According to ωB97M-V//r2SCAN+rVV10, the reaction O-H* + InMe3 → O-InMe2* + CH4 (first ligand exchange) on SiO₂(0001) α-quartz surface bearing 9.7 geminal silanols/nm² (1.44 nm² supercell) (remark: r2SCAN+rVV10 missed its lab check on barriers) has an Ea from the adsorbed state of 0.68 eV, a saddle-point energy relative to the separated reactants of -0.06 eV, a reverse barrier from the adsorbed products of 2.08 eV and an energetic span of the reaction path, desorption included (largest rise from any state to a later one) of 0.68 eV.

At the ωB97X-D3(BJ) level, the gas-phase protolysis Mo((CH3)3CN)2(N(CH3)2)2 + H2O2 → Mo((CH3)3CN)2(N(CH3)2)(OOH) + HN(CH3)2 shows a Mo–N bond distance (reacting bond, first reactant) of 1.96 Å, a Mayer bond order (MBO) of the reactive Mo–N bond in the first reactant of 0.81, a Hirshfeld atomic charge on molybdenum in reactant 1 of 0.76 e, a length of the hydrogen–oxygen bond that reacts in the second reactant of 0.97 Å and a Mayer bond index for the H-O bond that reacts in the second reactant of 0.98.

According to HSE06 at r2SCAN's lattice, the (V_C + Hᵢ) complex in zinc-blende SiC (3C polytype, charge 0, C2v symmetry, local vibrational mode: the 2nd highest of 2, a bend or wag of H across its bonds to Si and Si) has a harmonic wavenumber ν̃ of 1066 cm-1.

At the r2SCAN+rVV10//rev-vdW-DF2 level, the reaction Pt(CH3)2(CO)2* → Pt(CH3)2(CO)* + CO* on Si-terminated PtSi(011) (axes b < a < c) precovered with 17.7 Pt per nm² (supercell area of 1.58 nm²) (remark: the same calculation in rev-vdW-DF2 missed its lab check on clean surfaces' barriers; the clean surface's value is doubtful) shows a TS energy shift, covered minus clean surface, gas-referenced of -1.44 eV.